Q: What does r2SCAN give for an O atom (bonded to 2 In and 1 Zn at 1.85 to 2.08 Å) in InGaZnO₄ (amorphous) (quenched structure 4, no defects) (remark: such values missed their lab check; a learned potential made the glass)?
A: The electric quadrupole coupling constant C_Q of the O-17 nucleus is 4.57 MHz and the quadrupolar asymmetry is 0.55.